Computed values

Fe$_5$Ni (space group Cmmm) was studied in DFT-PBEsol, where its longest distance from Ni to its first shell of neighbours equals 2.413 Å.
Fe$_2$PtNi (space group Cmmm) was studied in DFT-PBE, where its longest distance from Ni to its first shell of neighbours equals 2.647 Å.
Ti$_2$WNiSi$_4$ (space group Pm) (under biaxial strain of -1% in the (100) plane) was studied in DFT-PBEsol, where its longest distance from Ni to its first shell of neighbours equals 2.911 Å and its strain normal to the (100) plane equals 1.344 %.
HfNiSi$_2$ (space group Pmn2$_1$) (under biaxial strain of +1.5% in the (001) plane) was studied in DFT-PBEsol, where its longest distance from Ni to its first shell of neighbours equals 2.569 Å and its strain normal to the (001) plane equals -1.143 %.
CoNi3Ge4 (space group Pm) (-2% uniaxial strain along [001]) was studied in DFT-PBEsol, where its longest distance from Ni to its first shell of neighbours equals 2.754 Å and its mean transverse strain equals 0.694 %.
Within DFT-r2SCAN, YNiC$_2$ (space group Amm2) is found to have a longest distance from Ni to its first shell of neighbours of 1.979 Å.
Within DFT-PBE, Ru$_7$Ni$_3$ (space group Amm2) (under biaxial strain of -1.6% in the (100) plane) is found to have a longest distance from Ni to its first shell of neighbours of 2.647 Å and a strain normal to the (100) plane of 0.942 %.
Within DFT-PBE, FeNiB$_2$ (space group Pmn2$_1$) (uniaxial strain ε = +1.5% along [100]) is found to have a longest distance from Ni to its first shell of neighbours of 2.206 Å and a mean transverse strain of -0.555 %.
Within DFT-PBEsol, CoNi$_3$Si$_8$ (space group Pmmm) (uniaxial strain ε = +1.2% along [001]) is found to have a longest distance from Ni to its first shell of neighbours of 2.348 Å and a mean transverse strain of -0.376 %.
Co$_2$Pt$_2$PdNi (space group C2/m) (under an applied pressure of 3 GPa) was studied in DFT-PBE, where its longest distance from Ni to its first shell of neighbours equals 2.701 Å and its change in volume equals -1.408 %.
NiPdGe$_2$ (space group Pmn2$_1$) (under biaxial strain of -3% in the (001) plane) was studied in DFT-r2SCAN, where its longest distance from Ni to its first shell of neighbours equals 2.962 Å and its strain normal to the (001) plane equals 3.591 %.
PdNiGeSi (space group Pmn2$_1$) (under biaxial strain of -3% in the (001) plane) was studied in DFT-PBEsol, where its longest distance from Ni to its first shell of neighbours equals 2.850 Å and its strain normal to the (001) plane equals 3.547 %.
Ni$_5$S$_8$ (space group C2/m) (under biaxial strain of -2% in the (001) plane) was studied in DFT-PBE, where its longest distance from Ni to its first shell of neighbours equals 2.608 Å and its strain normal to the (001) plane equals 1.336 %.
Co$_7$Ni (space group Pmm2) (under biaxial strain of +0.75% in the (001) plane) was studied in DFT-r2SCAN, where its longest distance from Ni to its first shell of neighbours equals 2.493 Å and its strain normal to the (001) plane equals -0.740 %.
Within DFT-PBE, ZnFeNiO$_4$ (space group Imma) (under biaxial strain of +0.5% in the (100) plane) is found to have a longest distance from Ni to its first shell of neighbours of 2.103 Å and a strain normal to the (100) plane of -0.488 %.
Within DFT-PBEsol, MnFePtNi$_9$ (space group Amm2) (uniaxial strain ε = +4.5% along [100]) is found to have a longest distance from Ni to its first shell of neighbours of 2.571 Å.
Ag$_2$NiSn (space group Pmmn) was studied in DFT-PBEsol, where its longest distance from Ni to its first shell of neighbours equals 2.959 Å.
Within DFT-PBE, CoNiGe$_2$ (space group Pmc2$_1$) (under biaxial strain of +2% in the (100) plane) is found to have a longest distance from Ni to its first shell of neighbours of 2.893 Å and a strain normal to the (100) plane of -3.224 %.
Ni3Cu3Sn2 (space group Pmm2) (+1.2% uniaxial strain along [001]) was studied in DFT-PBE, where its longest distance from Ni to its first shell of neighbours equals 2.857 Å and its mean transverse strain equals -0.439 %.
FePt3Ni2 (space group Pmmm) (+0.5% biaxial strain in the (001) plane) was studied in DFT-PBE, where its longest distance from Ni to its first shell of neighbours equals 2.731 Å and its strain normal to the (001) plane equals -0.378 %.
MnFe$_3$Co$_2$Ni$_2$ (space group Fmmm) was studied in DFT-PBE, where its longest distance from Ni to its first shell of neighbours equals 3.083 Å.
PdNi3SiGe3 (space group Pm) (+3.6% uniaxial strain along [100]) was studied in DFT (LDA), where its longest distance from Ni to its first shell of neighbours equals 2.915 Å and its mean transverse strain equals -1.437 %.
Within DFT-PBE, Co$_2$Ni$_2$GeSi$_3$ (space group Pm) (under biaxial strain of +3% in the (001) plane) (remark: doubtful) is found to have a longest distance from Ni to its first shell of neighbours of 2.872 Å.
Within DFT-PBE, Ti$_2$Ni$_2$GeSi$_3$ (space group Pm) (uniaxial strain ε = +1% along [100]) is found to have a longest distance from Ni to its first shell of neighbours of 2.502 Å and a mean transverse strain of -0.377 %.
Ni2GeSi (space group P21/m) (-2% biaxial strain in the (001) plane) was studied in DFT-PBEsol, where its longest distance from Ni to its first shell of neighbours equals 2.830 Å and its strain normal to the (001) plane equals 2.264 %.
Within DFT-PBE, E-phase TiNiSi (under biaxial strain of +1.5% in the (100) plane) is found to have a longest distance from Ni to its first shell of neighbours of 2.896 Å and a strain normal to the (100) plane of -1.109 %.
Within DFT-PBE, FePtAuNi (space group Pmmm) (at 2 GPa) is found to have a longest distance from Ni to its first shell of neighbours of 2.759 Å and a change in volume of -1.054 %.
Within DFT-PBEsol, RuNiSi2 (space group P21) (+2% biaxial strain in the (001) plane) is found to have a longest distance from Ni to its first shell of neighbours of 2.934 Å and a strain normal to the (001) plane of -1.717 %.
Within DFT-PBE, PtRuNi2Si4 (space group Pm) (+0.8% biaxial strain in the (001) plane) is found to have a longest distance from Ni to its first shell of neighbours of 2.859 Å and a strain normal to the (001) plane of -0.694 %.
Within DFT-PBE, NiWO$_4$ (space group P2/c) (uniaxial strain ε = -2.4% along [100]) is found to have a longest distance from Ni to its first shell of neighbours of 2.070 Å and a mean transverse strain of 0.711 %.
CoNiGeSi (space group P2$_1$/m) (under biaxial strain of -1% in the (010) plane) was studied in DFT-PBEsol, where its longest distance from Ni to its first shell of neighbours equals 2.724 Å and its strain normal to the (010) plane equals 1.689 %.
Ni$_2$InSb (space group Immm) (under an applied pressure of 8 GPa) was studied in DFT-PBE, where its longest distance from Ni to its first shell of neighbours equals 3.137 Å and its change in volume equals -6.461 %.